With r2SCAN, we obtain for a pair made of a C-for-Si substitution and an O-for-N substitution in β-silicon nitride (P63/m) (charge -2, C1 symmetry) a ⟨d(O–Si)⟩ over 2 Si neighbors of the defect O of 1.615 Å, a ⟨d(C–N)⟩ over 2 N neighbors of the defect C of 1.463 Å and a total spin magnetic moment of 1 Bohr magnetons.

Calculations on an O-for-C substitution in 4H-silicon carbide (P63mc) (4H polytype, charge 0, Cs symmetry) with PBEsol at r2SCAN's lattice yield a ⟨d(O–Si)⟩ over 2 Si neighbors of the defect O of 1.703 Å.